Simulation summary

Measurements on ZnAs2 (P21/c) find a formation enthalpy of -10 kcal/mol, or -0.145 eV/atom (298 K). At the PBEsol+D3 level, ZnAs2 (I4122) shows a heat of formation of -0.06 eV/atom. At the r2SCAN level, Ba10CaLa (No. 139) shows a heat of formation of 0.06 eV/atom. At the PBEsol level, NaBaLaCl6 (No. 143) shows a heat of formation of -2.42 eV/atom. At the BEEF-vdW level, Zr3CoNi2Ga3 (No. 189) shows a heat of formation of -0.59 eV/atom. According to r²SCAN+rVV10, Zr6Cr3Ir2Pd (No. 65) has a heat of formation of -0.36 eV/atom. At the vdW-DF-C09 level, Ru4PdSi5 (No. 123) (remark: doubtful: it includes the strain energy of another functional's geometry) shows a heat of formation of -0.56 eV/atom. At the rSCAN level, MgIrZn (Imma) (remark: doubtful: it includes the strain energy of another functional's geometry) shows a heat of formation of -0.40 eV/atom. At the LDA level, ZrAgZn2 (Fm-3m) shows a heat of formation of -0.22 eV/atom. According to r²SCAN+D3(BJ)-ATM, SbInO3 (No. 33) has a heat of formation of -1.56 eV/atom. According to SevenNet-l3i5+D3(BJ) (machine-learned potential), Na2TaBiO6 (R3) has a heat of formation of -1.93 eV/atom. At the LAK level, Zr6GaSb (No. 200) shows a heat of formation of -0.33 eV/atom. According to r2SCAN, Sr2SnO2S2 (No. 12) has a heat of formation of -2.16 eV/atom. At the SevenNet-0 (machine-learned potential) level, SrGaB2S6 (No. 148) shows a heat of formation of -0.70 eV/atom. At the LAK level, InB3P2Sb2 (No. 115) shows a heat of formation of 0.17 eV/atom. At the WC level, SrO3 (No. 41) shows a heat of formation of -1.61 eV/atom. At the SevenNet-l3i5 (machine-learned potential) level, NiAuCu2Sn8 (No. 139) shows a heat of formation of -0.05 eV/atom. When Cu3As (phase not stated) is measured, the formation enthalpy is -2.8 kcal/mol (298 K). At the HSE06 level, tricopper arsenide (No. 221) shows a heat of formation of 0.23 eV/atom. According to LAK, NaScS2 (No. 160) (remark: doubtful: it includes the strain energy of another functional's geometry) has a heat of formation of -2.01 eV/atom. According to r2SCAN, Ru3ZnAl4 (No. 47) has a heat of formation of -0.63 eV/atom. According to HSE06, LiAgIn2S4 (No. 82) has a heat of formation of -0.82 eV/atom. At the PET-OMat-S (machine-learned potential) level, Mn2InGa2 (Cmmm) (remark: not the ground state) shows a heat of formation of 0.09 eV/atom. According to WC, Cs2MgH4 (No. 139) has a heat of formation of -0.28 eV/atom. At the r2SCAN level, Hf3TiC2N2 (No. 187) shows a heat of formation of -1.30 eV/atom. At the MS-PBEl level, Ga3PAsSb (No. 44) shows a heat of formation of -0.25 eV/atom. At the OFR2 level, MoNi5 (No. 65) (remark: doubtful: it includes the strain energy of another functional's geometry) shows a heat of formation of -0.04 eV/atom. According to r²SCAN+rVV10, Ni4AuSn3 (No. 123) has a heat of formation of -0.03 eV/atom. According to r2SCAN, Sb3Se2 (No. 166) has a heat of formation of -0.11 eV/atom. According to MACE-MPA-0 (machine-learned potential), ScMnFe4 (No. 216) has a heat of formation of -0.06 eV/atom. According to r2SCAN, Pb5SnSe6 (No. 164) has a heat of formation of -0.63 eV/atom. According to PET-OMat-S (machine-learned potential), GaAlSb2 (Pmn21) has a heat of formation of -0.14 eV/atom. According to r2SCAN, B3As2Bi (No. 156) (remark: doubtful: it includes the strain energy of another functional's geometry) has a heat of formation of 0.33 eV/atom. At the r²SCAN+D3(BJ) level, V2MoPd (No. 129) shows a heat of formation of -0.18 eV/atom.